With r2SCAN meta-GGA, we obtain for the (011) surface of NaPd2Pt6Si6 (space group Cmm2) a surface energy per unit area of 1.20 J m-2.
With r2SCAN meta-GGA, we obtain for Ir$_{5}$Ge (space group C2/m) a net magnetic moment μ of 0.00 Bohr magnetons per atom.
Calculations on Cr$_{3}$Se$_{5}$ (space group P2/m) with r2SCAN meta-GGA yield a formation energy per atom of -0.67 eV/atom.
With r2SCAN meta-GGA, we obtain for sulvanite-type copper niobium sulfide a net magnetic moment μ of 0.00 Bohr magnetons per atom.
With r²SCAN+D4, we obtain for Ti$_{3}$Te$_{7}$ (space group Pmmn) a volumetric mass density of 6.03 g/cm3 and a DOS(E$_{F}$) of 0.38 per eV per atom.
Calculations on Zn$_{8}$Ir$_{4}$Sr (space group I4/mmm) with r2SCAN meta-GGA yield a lowest formation energy of an A$_{B}$ + B$_{A}$ antisite defect pair of 0.95 eV.
Calculations on Sc$_{16}$GdBa$_{15}$O$_{40}$ (space group Pm) with r2SCAN meta-GGA yield a volumetric mass density of 5.31 g/cm3, a decomposition energy (negative if stable) of 37 meV atom⁻¹ and an energy of cohesion of 6.37 eV/atom.
With r²SCAN+U, we obtain for Ba$_{4}$Mn$_{4}$P$_{8}$NO$_{27}$ (space group P1) (remark: the magnetic order is undecided) a net magnetic moment μ of 0.20 Bohr magnetons per atom.
With r2SCAN meta-GGA, we obtain for Ta$_{2}$TiO$_{7}$ (space group C2/c) a formation energy per atom of -3.15 eV/atom.
With r2SCAN meta-GGA, we obtain for Mg6Cu16Si7-type Ni$_{16}$Ta$_{6}$Ge$_{7}$ (110) (without spin polarization) a surface energy per unit area of 2.12 J m-2.
Calculations on the (110) surface of LuSc5WN8 (space group Immm) with r2SCAN meta-GGA yield a surface energy per unit area of 1.21 J m-2.
Calculations on zinc titanium nitride (space group P2$_{1}$) with r²SCAN+rVV10 yield a V/N of 11.9 Å³/atom.